| crystal | space group | case | theory | remark | result |
|---|---|---|---|---|---|
| an adatom of O on free-standing monolayer 2H-WSe2 | - | - | HSE06 | - | stable charge state at midgap Fermi level 0.00 e; unique stable charge state 0.00 e |
| O vacancy near the SiO₂/Si(001) interface (model 2) | - | 0.2 Å deep in the a-SiO₂ layer measured from interface 1, bonded to 2 Si | HSE06 | one site in one model; shallow levels aren't counted | stable charge state throughout the Si band gap 0.00 e |
| MgI + NH₂ dissociation channel of the isolated MgI(NH₂) molecule | - | - | B2GP-PLYP-D3(BJ)//ωB97X-D3(BJ) | not checked against measurements | bond strength (BDE, 0 K) 3.44 eV |
| W5/Ir(111) | - | lowest-energy structure found, unreacted with the surface | PBEsol | the same calculation in r2SCAN+rVV10 missed its lab check | Eb = [n E_adatom/slab − E_cluster/slab − (n − 1) E_slab]/n 0.40 eV; energy cost of splitting off one atom as an isolated adatom 0.80 eV; per-atom energy with the bulk metal as zero 1.32 eV; Eb/n relative to isolated gas-phase atoms (positive = bound) 7.82 eV; E_frag (3 + 2 atoms, fragments adsorbed) 1.38 eV |
| In–O bond breaking mediated by two HF in the In₂O₃ model compound In(OH)₂(H₂O)-OIn(OH)₂(H₂O) in water | - | route starting with metal binding of the new group, in 1 M pre-associated etchant with 3 extra explicit solvent waters | r²SCAN-D4/SMD//B3LYP-D4 | this method missed its lab check; the change with temperature is unreliable; the metal has fewer neighbors than in many solids, so may react far more easily than its film; the metal may hold too few waters; ωB97M-V's barriers on metals are below measured ones; forms with a further bridge, which can be much lower, were left out | base-10 logarithm of the per-bond Eyring rate in s⁻¹ at 80 °C and a pre-associated etchant concentration of 1 mol L⁻¹ 7.3 |
| gas-phase reaction Si(vinyl)Cl3 → SiHCl3 + C2H2 | - | - | r²SCAN-D4//PBE0-D3(BJ) | not checked against measurements | enthalpy of activation at 298 K (one step) 365.1 kJ mol⁻¹ |
| N on O's site in amorphous Ga2O3 | - | at an O site originally bonded to Ga at 1.83 Å, Ga at 1.90 Å, Ga at 1.93 Å | r²SCAN | a learned potential made the glass; not checked against measurements, and a related check on crystals missed; a single hole may be bound too weakly; one site in one model | U_eff 0.63 eV |
| reactant complex of the gas-phase oxygen transfer Ru(dmbd)(CO)2 + N2O → RuO(dmbd)(CO)2 + N2 | - | singlet; dmbd: 2,3-dimethylbutadiene | r²SCAN-D4//ωB97X-D3(BJ) | not checked against measurements | enthalpy relative to the separated reactants at 298 K -64.7 kJ mol⁻¹ |
| LaAl₂Ge₂ (lanthanum aluminum germanide) | P3̄m1 | relaxed using the r2SCAN functional | HSE06 | - | areal ballistic conductance for transport normal to the (0001) plane 0.179 ×10¹⁵ S/m²; areal ballistic conductance for transport normal to the (101̄0) plane 0.489 ×10¹⁵ S/m²; areal ballistic conductance for transport normal to the (112̄0) plane 0.491 ×10¹⁵ S/m²; areal ballistic conductance for transport normal to the (101̄1) plane 0.440 ×10¹⁵ S/m² |
| wurtzite gallium(III) nitride | P6₃mc | Al_{Ga}–Hᵢ complex, charge -1, atom: Ga with 1 H at 1.84 Å and 4 N at 1.97 to 2.03 Å, 1.8 Å from the defect | PBEsol ΔSCF on r²SCAN geometries | such values missed their lab check, which had only other elements | change in gallium 2p binding energy from its perfect-crystal value -0.68 eV |
| wurtzite-type AlN(0001) layer contacted on both sides by grounded IrAl(110) electrodes | - | 8 cation planes thick, CsCl-type IrAl strained to fit the film, abrupt single-domain model, polarized from bottom to top, with one N moved from the film's outermost layer into the electrode at the bottom interface, one per 83 Å², neutral cell | r²SCAN+rVV10 | not checked against measurements; the electrode is strained by up to 5.8%; an electrode reconstructed | film-to-electrode N transfer energy ΔE 3.55 eV; Bader electron transfer from the defect to the bottom electrode atoms 0.22; net electrons gained by the top electrode's host atoms from the defect (QTAIM) 0.00; Bader charge of the moved N -1.65 e; depth of the moved N past the electrode's first metal plane 1.25 Å |
| gaseous RhMe2⁻ | - | singlet, anion of: dimethylrhodium | B2GP-PLYP-D3(BJ)//ωB97X-D3(BJ) | - | singlet-to-triplet electronic energy change 0.62 eV |
| clean Cu(111) surface | - | surface Cu atom (bonded to 9 Cu, and to O of the adsorbate; 0.1 Å above the adsorbate-free surface's top heavy atom; one of 2 alike) beside intact adsorbed Hf(OMe)4, surface concentration Γ = 1.14 nm⁻² | RPBE ΔSCF on r²SCAN+rVV10 geometries | its lab check passed, but had no case like this | Cu 2p3/2 core-electron binding energy (CEBE) from EF on a scale anchored to one measured line 932.41 eV; Cu 2p3/2 binding energy shift relative to the substrate peak -0.40 eV |
| H_i in a-InGaZnO₄ (quench rate 3 K/ps) | - | averaged over samples | DD-PBE0 + transition-state theory with r²SCAN prefactors | a learned potential made the glass; the activation energy is too high, to judge by measurements | log10 of the defect diffusion coefficient in cm²/s at 100 °C, with the Fermi level at the CBM and trapping at charge -1 -18.1; log10 of the defect diffusion coefficient in cm²/s at 200 °C, with the Fermi level at the CBM and trapping at charge -1 -14.6; log10 of the defect diffusion coefficient in cm²/s at 300 °C, with the Fermi level at the CBM and trapping at charge -1 -12.2; log10 of the defect diffusion coefficient in cm²/s at 400 °C, with the Fermi level at the CBM and trapping at charge -1 -10.6 |
| clean (110) surface of RuAl | - | surface Ru atom (bonded to 6 Al and 4 Ru, and to Cl and Mo of the adsorbate; 0.3 Å above the adsorbate-free surface's top heavy atom) beside intact adsorbed MoO2Cl2, surface concentration Γ = 1.00 nm⁻² | r²SCAN+rVV10 | partly dissociated, with a bond stretched by over 18%; at best metastable, as a reacted form is lower | shortest Ru–Al bond length 2.56 Å; longest Ru–Al bond length 2.81 Å; minimum bond distance r_min(Ru–Ru) 2.94 Å; longest Ru–Ru bond length 3.19 Å; Ru–Cl bond length to the adsorbate 2.41 Å; Ru–Mo bond length to the adsorbate 2.73 Å |
| elementary step Ta(CH₃O)₄* + * → Ta(CH₃O)₃* + CH₃O* on Al-terminated Al₃Ta(110) | - | - | rev-vdW-DF2 | this method missed its lab check | activation energy from the adsorbed reactant 1.05 eV |